First-principles data

Within PET-OMat-S (machine-learned potential), tetragonal MoRuRhSi (space group I4/mmm, no. 139) is found to have an E_form of -0.4 eV atom⁻¹. orthorhombic KNa2H2F (space group Amm2, no. 38) was studied in hybrid DFT (HSE06) (remark: doubtful: it includes the strain energy of another functional's geometry), where its E_form equals -1.0 eV atom⁻¹. monoclinic Mg2ZnSSeTe (space group C2, no. 5) was studied in MACE-MPA-0 (machine-learned potential), where its E_form equals -1.0 eV atom⁻¹. Within OFR2, tetragonal Mn3Pt2 (space group P4/mmm, no. 123) (remark: not the ground state; doubtful: it includes the strain energy of another functional's geometry) is found to have an E_form of -0.3 eV atom⁻¹. Within hybrid DFT (HSE06), Mg2Sc6N (space group Fm-3m) is found to have an E_form of -0.5 eV atom⁻¹. MgCdZn2S4 (space group P-42m) was studied in DFT-PBEsol, where its E_form equals -0.9 eV atom⁻¹. Within MS2, trigonal RuRh2Ag (space group P3m1, no. 156) (remark: doubtful: it includes the strain energy of another functional's geometry) is found to have an E_form of 0.2 eV atom⁻¹. Within DFT (LDA), KCd2InTe2Se2 (space group Fmm2) (remark: doubtful: it includes the strain energy of another functional's geometry) is found to have an E_form of -0.5 eV atom⁻¹. Within MS0, ScVB4 (space group Immm) (remark: doubtful: it includes the strain energy of another functional's geometry) is found to have an E_form of -0.8 eV atom⁻¹. Within SCAN, tetragonal TiRhCu2 (space group I4/mmm, no. 139) (remark: doubtful: it includes the strain energy of another functional's geometry) is found to have an E_form of -0.5 eV atom⁻¹. monoclinic Sc3TlIn2Te6 (space group C2/m, no. 12) was studied in PET-OMat-S (machine-learned potential), where its E_form equals -0.9 eV atom⁻¹. Within hybrid DFT (HSE06), orthorhombic VWMo2Si8 (space group Pmmm, no. 47) is found to have an E_form of -0.5 eV atom⁻¹.